At the r2SCAN+U level, AgCrF6 (space group P-1) shows an electron density-of-states effective mass of 7.4 m₀, a N_c at 300 K of 5.1e+20 per cm³, a ΔE to next CB (same spin) of 0.25 eV, an exchange splitting between the conduction band minima of the two spin channels of 1.80 eV, an effective hole mass of 5.9 m₀ and a valence-band density-of-states effective mass of 5.6 m₀.

According to r²SCAN, Ba2Pd3Si5 (space group Ibam) has a L* value of 75, a CIELAB a* (+ red, − green) of 0.00, a b* (CIELAB color) of 7 and a C*_ab of 7.

According to r²SCAN, ScTiCu (space group P4/nmm) has an orbital-resolved DOS at E_F for Sc 3d (eV⁻¹ per Sc atom) of 1.57, an orbital-resolved DOS at E_F for Ti 3d (eV⁻¹ per Ti atom) of 1.01 and an orbital-resolved DOS at E_F for Cu 3d (eV⁻¹ per Cu atom) of 0.15.

At the r2SCAN shifted to the HSE06 gap+SOC level, H2Ra2Te (space group I4/mmm) shows a refractive index in the long-wavelength limit of 2.24, an electronic dielectric constant of 5.04, a RI at 589 nm of 2.40, a birefringence in the long-wavelength limit of 0.002, a birefringence at 589 nm of 0.040 and a threshold energy for direct absorption of 1 per micrometer of 2.52 eV.

According to r²SCAN, KEuP3O9 (space group P-6c2) has a formation energy of -2.59 eV per atom.

According to r2SCAN+U, Ba2Mn4O11Tb2 (space group Ibam) has an electron density-of-states effective mass of 3.9 m₀, a N_c at 300 K of 2e+20 per cm³, a ΔE to next CB (same spin) of 0.03 eV, an effective hole mass of 0.99 m₀, a valence-band density-of-states effective mass of 4.6 m₀ and an effective density of states at the valence band edge at 300 K of 2.5e+20 per cm³.

At the r2SCAN shifted to the HSE06 gap level, Ba2PdUO6 (space group C2/m) shows a threshold energy for direct absorption of 1 per micrometer of 3.03 eV, a computed blueshift of the absorption onset from the bandgap of 0.22 eV, a threshold energy for direct absorption of 10 per micrometer of 3.42 eV, an α_direct at λ = 589 nm of 0.00 per μm and a maximum theoretical PV efficiency for a 0.5-micrometer-thick absorber (direct absorption only) of 4.8 %.

According to r²SCAN, As2Pd9Sr (space group I4_1/amd) has an imaginary dielectric function ε_2 (interband only) at 3 eV of 10 and an imaginary dielectric function ε_2 (interband only) at 5 eV of 4.5.